SevenNet-l3i5 (machine-learned potential) predicts that cubic Rh2MnSb [#225] (in the MnCo2Sb lattice) has a lowest optical phonon at the zone centre (negative if imaginary) of 169.6 cm⁻¹.

DFT (r2SCAN) predicts that BaSrLaTaO6 [Cm] has a volume of 15.7 Å³/atom.

SG4 predicts that tetragonal Al5Pd [#140] has a volume of 16.7 Å³/atom.

PET-MAD-S 1.6+D3(BJ) (machine-learned potential) gives monoclinic Y3LaTeSe3At4 [#8] a volume of 36.8 Å³/atom.

PET-OMAD-S (machine-learned potential) predicts that rhombohedral C5Ge2Si3 [#160] has a volume of 11.0 Å³/atom.

DFT (PBEsol) predicts that DyNi2O6 [P-31m] has a density of 6.615 g/cm³, a mean distance to the nearest neighbour of 1.881 Å, a lattice constant a of 4.791 Å, a lattice constant c of 4.748 Å and a mean distance from the Ni site to its 6 nearest neighbours of 1.841 Å.

PET-OMAD-S (machine-learned potential) gives TiVW2N4 [Amm2] a shear modulus (Hill average) of 212.3 GPa, a Young's modulus (Hill average) of 524.3 GPa, a Poisson's ratio (Hill average) of 0.235, a longitudinal speed of sound in a polycrystal of 7.320 km/s, a transverse speed of sound in a polycrystal of 4.309 km/s and an elastic Debye temperature of 671.6 K.

DFT (LDA) gives triclinic PbZrCaO5 [#2] a mean electron effective mass of 0.44 m_e.

HISS predicts that tetragonal V2LuLaO8 [#119] (in the LuInV2O8 lattice) has a calculated smallest direct gap of 5.587 eV.

PET-OMAD-S (machine-learned potential) predicts that monoclinic GaCuSeS [#9] has a bulk modulus of 74 GPa.

PBEsol+D3(BJ) predicts that rhombohedral Zn2HgMg2O5 [#160] (at p = 12 GPa) has a volume of 11.6 Å³/atom.

BEEF-vdW predicts that Ta10MoW [C2/m] has a volume of 17.9 Å³/atom.

DFT (LDA) predicts that Y3Zr2N4 [P-3m1] has a density of states within about 0.2 eV of the Fermi level of 0.444 states/eV per atom.

DFT (LDA) predicts that orthorhombic Al3Au5PdZr3 [#44] has a calculated band gap of 0.00 eV.

hybrid DFT (HSE06) gives Sc2Ru3Ir [R-3m] (on the lattice of Sc2Fe3Ir) a density of states within about 0.2 eV of the Fermi level of 0.533 states/eV per atom.

rVV10 gives trigonal NbWS2Se2 [#156] (remark: without LO-TO splitting) a highest zone-center phonon frequency of 378 cm-1.